Computed values

Crystal; System; Functional; Remark; Result
Ir(acac)(CO)2* → Ir(acac)(CO)* + CO* on Ir(111)/C2H5 (5.0 C2H5 per nm²); 1.61 nm² cell, acac: acetylacetonate; r2SCAN+rVV10//rev-vdW-DF2; the same calculation in rev-vdW-DF2 missed its lab check on clean surfaces' barriers; "activation barrier from the adsorbed reactant 0.21 eV; energy of the transition state relative to the gas-phase reactant -1.82 eV; energy of the transition state less that on the clean surface, both relative to the gas 1.39 eV"
Mg diffusion along the (10-12)[1-210] symmetric tilt grain boundary in hcp Ru; -; PBEsol; the same calculation in r2SCAN missed its lab check; "activation energy including any defect formation (along [1-210]) 3.90 eV; activation energy including any defect formation (along [10-1-1]) 4.49 eV"
SrVO3(001)/PbTiO3(001)/SrRuO3(001) stack, listed top to bottom, with both electrodes SrO-terminated and tetragonal P4mm PbTiO3, short-circuited; 17 cation planes thick, ending in TiO2, cubic perovskite SrRuO3 and cubic perovskite SrVO3 strained to fit the film, abrupt single-domain model, polarized away from the top interface, reached by spontaneous reversal from the opposite polarity, planes counted from the interface that the polarization points away from; r2SCAN+rVV10; not checked against measurements; "mean cation Bader charge in cation plane 7 2.31 e; mean cation Bader charge in cation plane 8 1.44 e; mean cation Bader charge in cation plane 9 2.31 e; mean cation Bader charge in cation plane 10 1.44 e; mean cation Bader charge in cation plane 11 2.31 e; mean cation Bader charge in cation plane 12 1.44 e"
amorphous Al2O3 slab with an areal density of 7.2 OH per nm²; etch step *Al + *OH + HCl(g) + H2O(g) → *Al-Cl + H2O(g) + H2O(g) (HCl turning OH into H2O, with H2O as the proton's relay), 1.11 nm² supercell; RPBE//r2SCAN+rVV10; "not checked against measurements; a barrierless path may exist; a higher saddle may lie on the way; one patch of a glass that a learned potential made; other bonds change too; the saddle covers only a later part of the step; the saddle may be that of another motion; the surface is metastable, as it has a lower form"; activation barrier (from the adsorbed state) 0.17 eV
amorphous-phase GeS2; reaction Ge-S + H2S → Ge-SH + H-S of one molecule with one Ge-S bond, on average for 3 bonds taken as representative; r2SCAN+rVV10; "barely checked against measurements; a learned potential made the glass; probably about 0.2 eV too low, to judge by coupled cluster on molecules"; "transition-state energy (relative to the free gas and the empty glass) 1.19 eV; activation barrier (from the molecule's lowest state beside the bond) 0.98 eV"
α-cristobalite SiO2(101) with a single-silanol density of 4.9 nm⁻²; "band of the O-H stretch of hydrogen-bonded OH bonded to Si (the lower in wavenumber of 2 such; 2 modes per cell) at the reacting site after the step Ge-O-H* + HfCl4 → Ge-O-HfCl3* + HCl (earlier: GeCl4 binds at O-H and loses Cl as HCl, then H2O replaces the grafted group's Cl with OH, releasing HCl (three times)), 1.6 nm² surface cell"; r2SCAN+rVV10; "not checked against measurements; the product may have lower forms"; infrared intensity (per cell, field normal to the surface) 250 km/mol
luzonite Ga0.75Al0.25As; point defect Sr_{Al}, alloy with ordered site occupancies; DD-RSH-CAM; "a lower state may be missing; this method missed its lab check on levels"; "zero phonon line (electron capture at charge 0) 1.37 eV; relaxation energy (electron capture at charge 0) 0.10 eV; mean phonon energy (electron capture at charge 0) 24 meV; classical barrier to nonradiative capture (electron capture at charge 0) 4.20 eV; emission peak if radiative (electron capture at charge 0) 1.27 eV; emission width at 300 K (electron capture at charge 0) 0.17 eV"
Nb(N(CH3)2)4(SiH3) + SiH3N(CH3)2 product channel of the gas-phase Nb(N(CH3)2)5 + Si2H6 reaction; -; ωB97X-D3(BJ); -; "Nb-Si distance (new bond in the first product) 2.62 Å; Nb-Si Mayer bond order (new bond in the first product) 0.95; Hirshfeld charge on the Nb in the first product 0.73 e; Si-N distance (new bond in the second product) 1.72 Å; Si-N Mayer bond order (new bond in the second product) 1.11; Hirshfeld charge on the Si in the second product 0.34 e"
the reaction cyclo[C(CH3)CH(SiI2)CHCHCH]* → cyclo[C(CH3)CH(SiI)CHCHCH]* + I* on Sc/Si-terminated ScSi(010) (axes c < a < b); -; rev-vdW-DF2; "not checked against measurements; an adsorbate has partly split"; reaction energy (each species adsorbed separately) -0.10 eV
O3 adsorbed on fluorinated anatase TiO2(001), with 4.7 terminal F per nm²; coverage 0.78 per nm², intact; HSE06-D3//r2SCAN+rVV10; "not checked against measurements; the real surface's reconstruction is left out"; adsorption energy (negative if bound) -0.28 eV
aqueous-phase peroxyacetic acid oxidation of the Si-H bond in a Si(SiH3)(SnH3)(OH)-H cluster representing SiGeSn; 3 more waters included explicitly, 1 mol dm⁻³ etchant, oxidation proceeds stepwise; PBE0-D3(BJ)/SMD//B3LYP-D4; "this method missed its lab check; the change with temperature is unreliable"; log10 of the Eyring rate per bond in s⁻¹ (80 °C, 1 mol/L of etchant) -0.7
amorphous InGaZnO4 with 6.9 OH per nm²; band of the Ga-O stretch of OH bonded to Ga (one mode per cell) at the reacting site after the step O-AlCl2* + H2O → O-AlCl(OH)* + HCl (earlier: AlCl3 monomer binds at O-H and loses Cl as HCl), 1.2 nm² cell; r2SCAN+rVV10; "not checked against measurements; one small patch, and a learned potential made the glass; noisy force constants; the product may have lower forms"; infrared intensity (per cell, field normal to the surface) 6.1 km/mol
O at the Σ3 (112)[1-10] symmetric tilt grain boundary in bcc Ta; one solute atom per 0.80 nm²; RPBE; only its sign in r2SCAN was checked against measurements; Rice-Wang change in the work of separation per solute atom (negative if embrittling) (solute at its most stable site on either fracture surface) -1.24 eV
homogeneous gas-phase protolytic reaction between InCl2F and HF producing InClF2 and HCl; -; collision-limit rate theory on r2SCAN-D4//ωB97X-D3(BJ); "the same calculation in ωB97M-V missed its lab check on rates; no saddle was found, and the real rate may be far lower"; "log10 of an upper bound on the rate constant in cm³ molecule⁻¹ s⁻¹ (100 °C, high-pressure limit) -16.6; log10 of an upper bound on the rate constant in cm³ molecule⁻¹ s⁻¹ (200 °C, high-pressure limit) -15.0; log10 of an upper bound on the rate constant in cm³ molecule⁻¹ s⁻¹ (300 °C, high-pressure limit) -13.9; log10 of an upper bound on the rate constant in cm³ molecule⁻¹ s⁻¹ (400 °C, high-pressure limit) -13.2"
homogeneous gas-phase protolytic reaction between NbHCl4 and H2 producing NbH2Cl3 and HCl; -; ωB97X-D3(BJ); -; "Nb-Cl distance (reacting bond in the first reactant) 2.25 Å; Nb-Cl Mayer bond order (reacting bond in the first reactant) 1.14; Hirshfeld charge on the Nb in the first reactant 0.70 e; H-H distance (reacting bond in the second reactant) 0.76 Å; H-H Mayer bond order (reacting bond in the second reactant) 1.00"
B3 AlAs; Si_{Al}-Be_{Al}, charge 0, Cs symmetry, local vibrational mode: the 3rd highest of 3; r2SCAN; may lie within the host's longitudinal optical band; "share of the mode's kinetic energy (on the defect's Be) 0.72; share of the mode's kinetic energy (on the defect's Si) 0.06; angle of the motion from a ⟨110⟩ direction (for the defect's Be) 17 degrees"